Calculated properties

PBEsol run on 4H-Ge (P6₃/mmc, no. 194), uniaxially strained by -1.6% along [112̄0] finished: calculated band gap = 0.00 eV
PET-MAD-S 1.6 (machine-learned potential) run on hexagonal Ti₆HfSiC₄ (P6̄m2, no. 187) finished: bulk modulus = 157 GPa
PBEsol run on tetragonal YHfZn₂ (P4/mmm, no. 123) finished: resistivity at 300 K = 54.1 μΩ cm
r2SCAN run on hexagonal YCuAs (P6₃/mmc, no. 194) finished: resistivity times mean free path, ρλ (along c) = 21.29 10⁻¹⁶ Ω m²